Computed values

substitutionally Ga-doped MgZnO2 (Pmc21, 12.5% of Zn sites, 2.6×10²¹ cm⁻³) (ordered alloy, periodic array of neutral dopants, at the undoped r2SCAN lattice, no spin-orbit coupling) was studied in DFT-r2SCAN (remark: the same calculation in HSE06 missed its lab check), where its calculated change in the gap between the host-like VBM and CBM on doping equals -0.098 eV. Within TASK on r2SCAN geometries, rutile GeO2 (P42/mnm) doped with Ta on 2.08% of the Ge sites (7.5×10²⁰ cm⁻³) (periodic array of neutral dopants, at the undoped r2SCAN lattice, no spin-orbit coupling) (remark: the same calculation in HSE06 missed its lab check; other states lie between the host-like edges) is found to have a calculated change in the gap between the host-like VBM and CBM on doping of 0.112 eV. Within DFT-r2SCAN, α-Ga2O3 (R-3c) doped with Zr on 1.56% of the Ga sites (6.5×10²⁰ cm⁻³) (periodic array of neutral dopants, at the undoped r2SCAN lattice, no spin-orbit coupling) (remark: the same calculation in HSE06 missed its lab check) is found to have a calculated change in the gap between the host-like VBM and CBM on doping of 0.059 eV. H-doped cubic SrTiO3 (Pm-3m) with 1.23% of the O sites substituted (6.2×10²⁰ cm⁻³) (periodic array of neutral dopants, at the undoped r2SCAN lattice, no spin-orbit coupling) was studied in TASK on r2SCAN geometries (remark: the same calculation in HSE06 missed its lab check), where its calculated change in the gap between the host-like VBM and CBM on doping equals 0.101 eV. Within TASK on r2SCAN geometries, B-doped InP (F-43m, 6.25% of In sites substituted, 1.2×10²¹ cm⁻³) (periodic array of neutral dopants, at the undoped r2SCAN+rVV10 lattice, no spin-orbit coupling) (remark: the same calculation in HSE06 missed its lab check) is found to have a calculated change in the gap between the host-like VBM and CBM on doping of -0.306 eV. 3C-SiC (F-43m) with Zn on 1.56% of the C sites (7.6×10²⁰ cm⁻³) (periodic array of neutral dopants, at the undoped r2SCAN lattice, no spin-orbit coupling) was studied in TASK on r2SCAN geometries (remark: not checked against measurements), where its calculated change in the gap between the host-like VBM and CBM on doping equals 0.142 eV. AlSb (F-43m) with Zn on 1.56% of the Al sites (2.7×10²⁰ cm⁻³) (periodic array of neutral dopants, at the undoped r2SCAN+rVV10 lattice, no spin-orbit coupling) was studied in DFT-r2SCAN (remark: the same calculation in HSE06 missed its lab check), where its calculated change in the gap between the host-like VBM and CBM on doping equals -0.032 eV. Within DFT-r2SCAN, SrTiO3 in the cubic Pm-3m structure with 12.5% of the Ti atoms replaced by Sn (2.1×10²¹ cm⁻³) (periodic array of neutral dopants, at the undoped r2SCAN lattice, no spin-orbit coupling) (remark: the same calculation in HSE06 missed its lab check; forms that distort the whole host were lower) is found to have a calculated change in the gap between the host-like VBM and CBM on doping of 0.117 eV. Within LAK on r2SCAN+rVV10 geometries, 2H-MoS2:Re (P63/mmc, [Re] = 5.8×10²⁰ cm⁻³, 3.12% of Mo sites) (bulk layered crystal, periodic array of neutral dopants, at the undoped r2SCAN+rVV10 lattice, no spin-orbit coupling) (remark: the same calculation in HSE06 missed its lab check) is found to have a calculated change in the gap between the host-like VBM and CBM on doping of -0.004 eV.